{"formula": "(111)B-oriented InAs with a clean 2×2 surface", "case": "reaction Si2H6(g) → SiH3* + SiH3* (dissociative adsorption) at two atoms of one trimer (bare As and bare As), 1.92 nm² cell", "xc": "r2SCAN+rVV10", "interatomic distance of the shorter of the two new Si-As bonds after the reaction [angstrom]": 2.37, "r(Si-As) of the longer of the two newly formed bonds in the final state [angstrom]": 2.37}